crystal; case; theory; remark; result
SiO2/strained-Si0.75Ge0.25(001) (in-plane lattice constant of Si); mean line of the regular Ge atoms inside the Si0.75Ge0.25 in a stack; PBEsol ΔSCF on HSE06 geometries; "one small model of the interface; the alloy is an ordered stand-in"; ΔEB(Ge 2p) relative to GeH4(g) (solid from E_VBM of Si0.75Ge0.25, gas from E_vac) -7.57 eV
(110)Ge/GeO2 structure; mean line of the regular Ge atoms inside the amorphous GeO2 in a stack; r2SCAN ΔSCF on HSE06 geometries; "one small model of the interface; includes this model's interface dipole"; difference of the Ge 2p binding energy from that of gaseous GeH4 (the solid's counted from the valence band maximum of Ge, and the gas's from the vacuum level) -5.25 eV